DFT results

| Formula | Symmetry | Case | Method | Remark | Result |
|---|---|---|---|---|---|
| amorphous SiO2 with 4.1 OH per nm² | - | surface O atom (bonded to Si, and to Hf of the adsorbate; 0.4 Å below the adsorbate-free surface's top heavy atom) beside the adsorbed product of the step O-H* + Hf(NEtMe)4 → O-Hf(NEtMe)3* + HNEtMe, coverage 0.69 per nm² | r2SCAN on r2SCAN+rVV10 geometries | one small patch, and a learned potential made the glass; the surface is metastable, as it has a lower form; the product may have lower forms | ground-state Bader charge of O -1.49 e; Bader charge of O with the core hole (hole charge included) -0.84 e |
| molybdenum disilicide (MoSi2) | I4/mmm, tetragonal | Sn_Mo center, rich conditions defined by equilibrium with the elemental solids or by vacancy formation energies falling to zero, other intermetallic or compound phases disregarded | RPBE on r2SCAN geometries | not checked against measurements; may not be converged with the cell's size | solution energy of Sn under Mo-rich conditions, relative to bulk Sn 5.89 eV; solution energy of Sn under Si-rich conditions, relative to bulk Sn 4.51 eV |
| 3C-silicon carbide | F-43m, cubic | Co_Si center | r2SCAN with HSE06 band edges | less sure for a partly filled d or f shell; this method missed its lab check | E(+1/0) - E_VBM 1.41 eV; E_CBM - E(+1/0) 0.81 eV; E(0/-1) - E_VBM 1.83 eV; E_CBM - E(0/-1) 0.39 eV |
| bare InP(110) | - | Hf atom (bonded to 4 Cl, and to P of the surface) of intact adsorbed HfCl4, coverage 0.68 per nm² | HSE06 ΔSCF on r2SCAN+rVV10 geometries | its lab check passed, but had no case like this; its calibration, in a metal, may not carry over; less sure, as electrons probably drifted into a level that the hole pulls down; less sure for a transition metal in a compound | binding energy E_b of the hafnium 4f7/2 level with respect to the vacuum level of the surface without adsorbates (calibrated to one measured line) 21.86 eV |
| a-In–Ga–Zn–O with cation ratio In:Ga:Zn = 4:2:3 | - | O atom (bonded to 3 In and 1 Zn; 1.89 Å from the defect) at interstitial H (charge +1; as a hydroxyl; nearest metals Zn at 2.4 Å, In at 2.4 Å, In at 2.7 Å, In at 2.8 Å and In at 3.0 Å) | r2SCAN meta-GGA | not checked against measurements; a learned potential made the glass; without the cell's charged background, about 0.2 eV higher per unit of positive charge; with the core hole its sign may differ | O 1s BE shift (initial state only) vs. mean O BE of the defect-free film 0.04 eV; change in the atom's initial-state O 1s binding energy on introducing the defect 0.24 eV |
| GB diffusion of Cd in fcc Cu, Σ9 (221)[1-10] symmetric tilt boundary | - | - | r2SCAN meta-GGA | this method missed its lab check | energy difference between substitutional Cd and the most stable state of Cd there 0.07 eV; ΔE(Cd_Cu–V_Cu) vs. the lowest-energy Cd configuration there 0.00 eV; excess energy of interstitial or interstitialcy Cd over the most favorable Cd state there 0.91 eV |
| V_O in amorphous In-Zn-O (In:Zn = 1:3 at. ratio) | - | model 5 (153 atoms/cell), Fermi level at E_C, reservoir ½O2 | HISS | a learned potential made the glass; not checked against measurements | formation energy of the most favorable site in the +2 charge state 3.16 eV; formation energy of the most favorable site in the 0 charge state 2.47 eV |
| acid attack by aqueous H3O⁺ that hydrolyzes the Si-N bond of the Si oxynitride model cluster Si(NHSiH3)(OSiH3)(OH)-NHSiH3 | - | plus 3 explicit H2O, etchant conc. 1 M, proceeding associatively | ωB97M-V/SMD//B3LYP-D4 | this method missed its lab check | ΔG(separated reactants → product complex) at 25 °C -24.5 kJ/mol |
| Si(100)-(2×1), with one H on each dimer atom | - | etch step (*Si)2(*SiH)SiF + HF(g) + NH3(g) → (*Si)(*SiH)SiF2 + *SiH + NH3(g) (HF breaking the Si-Si back bond, with NH3 as the proton's relay), 1.18 nm² cell | r2SCAN+rVV10 | this method missed its lab check on barriers | activation energy from the adsorbed state 0.82 eV; energy of the transition state relative to the isolated reactants -0.25 eV; E_a,rev (from the adsorbed products) 0.90 eV |
| Co at the Ru(0001)/Si-terminated 3C-SiC(111) coincidence interface | - | one impurity atom per 0.76 nm², near-coincidence match of 4:3 surface cells, in-plane rotation 30°, misfit accommodated by straining SiC 1.4% and 1.4% | r2SCAN meta-GGA | this method missed its lab check; an idealized interface, with no sites tried inside the SiC; includes a transfer of charge that parted faces wouldn't have | Rice-Wang change in work of separation per solute atom, solute on the SiC fracture surface (negative if embrittling) 0.30 eV; change in Griffith work of interfacial separation due to the solute, per unit area, solute on the SiC free surface after cleavage 0.06 J/m2 |
| reaction Rh(acac)(CO)2* → Rh(CH3C(O)CC(CH3)O)(CO)2* + H* on Al/Rh-terminated RhAl(110) | - | acac: acetylacetonate | harmonic transition-state theory on r2SCAN+rVV10//rev-vdW-DF2 | the same calculation in rev-vdW-DF2 missed its lab check on barriers; further bonds break past the saddle | log10(k_f/s⁻¹) at 200 °C 10.2; log10(k_f/s⁻¹) at 300 °C 10.9; log10(k_f/s⁻¹) at 400 °C 11.4; base-10 logarithm of the per-site reverse rate constant in s⁻¹ at 300 °C and unit coverages 6.5; log10 of the reactive sticking coefficient at 300 °C 0.0 |
| surface-hydroxylated m-ZrO2(-111) (4.5 OH_br/nm²) | - | C atom (in C9H17N2O3Zr; bonded to H, 2 C and Zr; C-C 1.41 to 1.52 Å, C-Zr 2.50 Å; one of 2 alike) of the adsorbed product of the step O-Zr(C5H5)(NMe2)2* + O3 → O-Zr(NMe2)2(C5H5O3)* (earlier: ZrCp(NMe2)3 binds at O-H and loses NMe2 as HNMe2), surface coverage 0.75 nm⁻² | r2SCAN+rVV10 | the product may have lower forms | length of the C–H bond 1.08 angstrom; vertical position with respect to the top non-H surface atom prior to adsorption 3.6 angstrom |
| low-density non-crystalline InGaZnO4 (mass density 5.53 g/cm³) | - | O atom (neighbours Ga at 1.86 Å (which has 4 O), Zn at 1.94 Å (4 O), In at 2.32 Å (6 O), In at 2.40 Å (6 O)), defect-free, melt-quenched sample 4, broadened by 1 eV, energy scale aligned to the experimental peak of ZnO | r2SCAN with half a core hole | such values missed their lab check; a learned potential made the glass | O K-edge absorption onset at a cross section of 0.25 Mb 532.02 eV; O K-edge absorption centroid position in the 528–548 eV window 538.92 eV; O K-edge XAS peak position (1st of 3 peaks) 533.7 eV; O K-edge photoabsorption peak location (no. 2 of 3) 537.0 eV; hν at O K-edge XAS peak 3 of 3 546.1 eV |
| 2H-molybdenum disulphide | P6_3/mmc, hexagonal | Ti_Mo center | r2SCAN+rVV10 with HSE06 band edges | this method missed its lab check on levels | ZPL position for hole capture by a center of charge -2 0.88 eV; structural relaxation energy after a defect of charge -2 captures a hole 0.01 eV; free-to-bound emission linewidth at room temperature (hole capture in charge state -2) 0.06 eV |
| SiO2 on Si(110) | - | O atom (bonded to 2 Si at 1.59 to 1.72 Å with an angle of 131°; 2.3 Å from the defect's centre; 1.2 Å into the amorphous SiO2 from the interface) at interstitial H (charge -1; 0.1 Å into the Si from the interface) in a stack | PBEsol ΔSCF on HSE06 geometries | atoms' shifts narrowly missed their lab check; one small model of the interface | core-level shift (CLS) of O 1s from its mean binding energy inside the pristine (defect-free) amorphous SiO2 -2.14 eV; initial-state contribution to the O 1s core-level shift relative to the mean line position inside defect-free amorphous SiO2 -1.04 eV; core-hole relaxation contribution to the O 1s chemical shift vs. the defect-free a-SiO2 interior average -1.10 eV |
| the aqueous cleavage of the Si-Ge bond of Si(OSiH3)3-GeH3 (a cluster model of SiGe under its native oxide) by OH⁻ | - | 3 further explicit waters, etchant at 1 mol/L, associative path | LC-ωPBE-D3(BJ)/SMD//B3LYP-D4 | this method missed its lab check; the change with temperature is unreliable; ωB97M-V's barriers for Ge and SiGe are far above those from measured etch rates | log10 of the Eyring rate constant per bond (s⁻¹) at 80 °C and 1 M etchant 3.4 |
| bare Mo(110) | - | ordered monolayer of the thiol C4H10S (R-SH → RS* + ½ H2, R = butyl), 3.58 molecules per nm², 1 per cell | rev-vdW-DF2 | not checked against measurements | per-molecule reaction energy ΔE_r (from the uncoated surface and gaseous reactant, ΔE_r < 0 favorable) -2.79 eV; grafting energy per unit area from the vapour onto the ungrafted surface (negative = favourable) -10.0 eV/nm²; work function Φ of the uncoated substrate 4.84 eV |
| Mo(CO)5 + H2O → MoH(OH)(CO)5 (gas phase, oxidative addition) | - | - | CCSD(T)//ωB97X-D3(BJ) | the same calculation in ωB97M-V missed its lab check on activation energies; its basis overbinds saddles with such heavy atoms, so the barrier is probably too low | enthalpic barrier at 298 K from infinitely separated reactants along the singlet reaction path 98.5 kJ/mol |
| aqueous oxidation of the Si-Ge bond of SiH-Ge at a corner of a ten-atom cage cut from silicon and capped with H, as on a (111) face, with Si elsewhere (a cluster model of SiGe) by H2O2 | - | microsolvated by 3 additional waters, etchant at 1 mol L⁻¹, alternative to the lowest-energy path found, oxidation in a single step | ωB97M-V/C-PCM//B3LYP-D4 | this method missed its lab check; ωB97M-V's barriers for Ge and SiGe are far above those from measured etch rates | free energy of activation ΔG_act (25 °C, max. rise from reactants or any prior minimum) 152.7 kJ/mol |
| non-crystalline Al2SiO5 | - | reaction Si-O + HF → Si-F + H-O of one molecule with one Si-O bond, at a 1.7 Å scissile bond chosen as representative, where the attacked silicon has 4 O ligands and the leaving oxygen binds 2 Si and 1 Al at 92° and 139° to the bond | r2SCAN on r2SCAN+rVV10 geometries | barely checked against measurements; a learned potential made the glass; other bonds change too; probably about 0.2 eV too low, to judge by coupled cluster on molecules; the search is unsure in glasses with a metal; includes a lasting rearrangement of the glass | transition-state energy relative to the gas-phase molecule and pristine glass 1.22 eV |
| rutile-structured TiO2 with Ti-site Zr substitution (1 in 8 f.u.) | - | (110) film coherently strained to RuO2, space group P1, ideal rutile axes with a ≤ b | DFT (PBEsol) | not checked against measurements; functionals give different space groups; for one orientation of the dopants; the cell is polar, so this may be a frozen ferroelectric's response; undoped rutile TiO2 comes out much too soft; includes local shifts around the defects | ionic polarisation using formal charges 4.9 μC/cm2 |
| a regular Zn-O bond near the interface of amorphous HfO2 on amorphous InGaZn4O7 | - | 0.2 Å into the amorphous HfO2 from interface 1, total charge 0, reaction: Zn-O + H2 → Zn-H + H-O | HSE06 + transition-state theory with a kT/h prefactor | one path at one site in one model; an end point may not be fully relaxed; the reactants have a lower arrangement; not checked against measurements | lg(k_f/s⁻¹), ZPE-corrected, at 125 °C 10.9; lg(k_f/s⁻¹), ZPE-corrected, at 400 °C 11.9 |
| +2 charge state of the peroxide created when holes self-trap in amorphous 1:1:2 In-Ga-Zn oxide | - | in the few-Å vicinity of a VBM O atom, initially threefold coordinated (Ga 1.84 Å, Zn 1.91 Å, Zn 1.97 Å), electron chemical potential at the CBM, w.r.t. the pristine film | HSE06 hybrid DFT | a learned potential made the glass; not checked against measurements, and a related check on crystals missed; one site in one model | E^f (q = +2) 3.48 eV |
| reaction of H3PO4(aq) with the low-k SiOCH model cluster Si(CH3)2F-OSiH3 that cleaves the Si–O bond | - | plus 3 explicit H2O, etchant conc. 1 M, proceeding associatively | ωB97M-V/SMD//B3LYP-D4 | this method missed its lab check | ΔG of the reactant complex vs. separated reactants (25 °C) 29.8 kJ/mol; Gibbs free energy of the intermediate (adduct) relative to the separated reactants at 25 °C 77.8 kJ/mol; G(TS2) − ΣG(isolated reactants) for Si–O bond breaking with 3 H transfers at 25 °C 89.8 kJ/mol; ΔG(separated reactants → product complex) at 25 °C 25.6 kJ/mol |
| grain-boundary N in bcc W, S3 (111)[1-10] symmetric tilt boundary | - | A = 0.70 nm² per solute | RPBE | only its sign in r2SCAN was checked against measurements | Rice-Wang change in cleavage work per impurity atom (negative when embrittling), impurity at its minimum-energy site on either cleaved surface 0.00 eV |
| clean Al-terminated NiAl(100) surface (CsCl-type structure) | - | slab supercell with a 131 Å² surface area per side | LAK + Boltzmann transport | the same calculation in r2SCAN missed its lab check on pure metals | diffuse scattering fraction 1 - p (0 for specular scattering) 0.021; resistivity increase due to surface scattering times film thickness, per surface, for thick films 0.24 μΩ cm nm; surface diffuseness 1 − p of the unrelaxed structure (0 = fully specular) 0.016; surface-scattering contribution to the resistivity–thickness product per surface, thick-film limit, for fully diffuse scattering (p = 0) 11.29 μΩ cm nm |
| tetragonal ZrO2 in P42/nmc with Gd at 6.25% and Ti at 3.12% of the cation sites and O vacancies at 1.56% of the O sites for charge neutrality | - | fully relaxed, single Zr29Gd2TiO63 SQS | r2SCAN+rVV10 | - | mean Born charge of gadolinium 4.09 e; mean Born charge of zirconium 5.42 e; mean Born charge of titanium 4.93 e; mean Born charge of oxygen -2.70 e |
| cerium-doped ZrO2 in the polar Pca2_1 phase, Ce on 6.25% of cation sites | - | in-plane cell vectors of the polar phase's (111) plane scaled by +2% biaxial strain, own orientation of lowest energy, one special quasi-random Zr30Ce2O64 cell | HSE06 on r2SCAN+rVV10 geometries | not checked against measurements | computed energy band gap (counting any defect levels) 3.9 eV |
| GaN(0001), with three Cl for every four top Ga atoms | - | etch step *GaCl2 + *N + HF(g) + HF(g) → *GaCl2-F + *N-H + HF(g) (HF splitting its H-F bond over GaCl2 and N, with a second HF as the proton's relay), 1.05 nm² cell | HSE06-D3(BJ)//r2SCAN+rVV10 | not checked against measurements; other bonds change too; the polar slab has an unscreened field | ΔE_rxn (separated reactants → separated products, most favourable site found) 0.57 eV |
| detachment of (CH3)3CNH from the Mo center of Mo((CH3)3CNH)(NH)* yielding Mo(NH)* and (CH3)3CNH* on the Mo/N termination of β-Mo2N(001) | - | - | r2SCAN+rVV10//rev-vdW-DF2 | this method puts whole depositions too far uphill; the program warned about an electronic state | energy change of the surface reaction, each species adsorbed on its own 1.11 eV |
| RhB | P63/mmc | (11-20) top surface, current in that plane and perpendicular to [0001], single crystal with fully diffuse surfaces | r2SCAN + a Boltzmann size-effect model | not checked against measurements; its bulk resistivity comes from a calculation that missed its lab check | thin-film resistivity at 295 K and 5 nm thickness 28.7 μΩ·cm; thin-film resistivity at 295 K and 10 nm thickness 19.3 μΩ·cm; thin-film resistivity at 295 K and 20 nm thickness 14.1 μΩ·cm |
| amorphous Al2O3 with 7.2 F per nm² | - | ligand transfer F* + SiHCl(CH3)2 → Cl* + SiHF(CH3)2, which hands Cl to a top Al atom (originally bonded to 2 O and 2 F), 1.11 nm² cell | rev-vdW-DF2//r2SCAN+rVV10 | r2SCAN+rVV10 missed its lab check on barriers; one patch of a glass that a learned potential made; the barrier may be largely the molecule's release from another site; the surface is metastable, as it has a lower form | activation energy from the adsorbed state 0.91 eV; energy of the transition state relative to the isolated reactants 0.14 eV; E_a,rev (from the adsorbed products) 0.58 eV |